Simulation summary

single Cs adatom on a free-standing pristine 1H-NbS₂ monolayer, at its adsorption site by rev-vdW-DF2 => QTAIM charge of Cs 0.88 e, Hirshfeld moment on Cs 0.00 μ_B, M_tot 0 μ_B, nearest-neighbor Cs–S distance 3.35 Å
one Cs atom on free-standing monolayer h-BN with a four-atom hole (one N and its three neighbours), where it lands by r2SCAN+rVV10 => QTAIM charge of Cs 0.89 e, Hirshfeld moment on Cs 0.01 μ_B, M_tot 1 μ_B, nearest-neighbor Cs–N distance 3.12 Å, nearest-neighbor Cs–B distance 3.32 Å
an extra Cs atom in hydrogenated amorphous silicon nitride (SiN:H) with 20% H, charge +1, mean over cells' lowest sites by r2SCAN (remark: the glass is a bond-switching model; the guest binds to a flaw of the glass in some cells) => QTAIM charge of Cs 0.85 e, M_tot 0 μ_B
one Cs atom on substrate-free monolayer 1H-MoS₂ with an isolated O_S point defect in the top S sublayer, where the adatom comes to rest after approaching the upper face by r2SCAN+rVV10 => QTAIM charge of Cs 0.91 e, nearest-neighbor Cs–O distance 2.76 Å
Cs adatom (single atom) on defect-free freestanding graphene, at its adsorption site by r2SCAN+rVV10 => QTAIM charge of Cs 0.90 e, nearest-neighbor Cs–C distance 3.24 Å
Cs adatom on a free-standing 1H-MoSe₂ monolayer containing a single top-layer Se vacancy, adsorbed from below by r2SCAN+rVV10 => QTAIM charge of Cs 0.89 e, Hirshfeld moment on Cs 0.00 μ_B, M_tot 1 μ_B, nearest-neighbor Cs–Se distance 3.49 Å
one Cs atom on free-standing pristine monolayer 1H-WS2, where it lands by r2SCAN+rVV10 => QTAIM charge of Cs 0.91 e, nearest-neighbor Cs–S distance 3.41 Å
one cesium atom on an unsupported 1T-phase PtS₂ monolayer with one sulfur vacancy on the upper side, where the adatom comes to rest after approaching the upper face by r2SCAN+rVV10 => QTAIM charge of Cs 0.88 e, Hirshfeld moment on Cs 0.01 μ_B, M_tot 1 μ_B, nearest-neighbor Cs–Pt distance 3.72 Å
extra Cs atom in organosilicate glass (SiCOH) whose bridges are one-quarter CH₂, q = +1, mean over supercells by r2SCAN (remark: the glass is a bond-switching model) => Bader atomic charge of Cs at the migration starting point 0.93 e, total spin moment at the initial state (IS) of the hop 0 μ_B, nearest-neighbor distance of Cs in the initial state of migration 3.00 Å, lattice strain energy of the amorphous network before the migration jump 0.21 eV
interstitial metal atom, Cs, in organosilicate low-k dielectric (SiCOH) with [CH3]/[Si] = 2/3, q = +1, mean over supercells by r2SCAN (remark: the glass is a bond-switching model) => Bader atomic charge of Cs at the migration starting point 0.92 e, total spin moment at the initial state (IS) of the hop 0 μ_B, nearest-neighbor distance of Cs in the initial state of migration 3.01 Å, lattice strain energy of the amorphous network before the migration jump 0.29 eV
one cesium atom on an unsupported, defect-free hexagonal bilayer of SiO₂, at its adsorption site by r2SCAN+rVV10 => QTAIM charge of Cs 0.78 e, Hirshfeld moment on Cs 0.19 μ_B, M_tot 1 μ_B, nearest-neighbor Cs–O distance 3.24 Å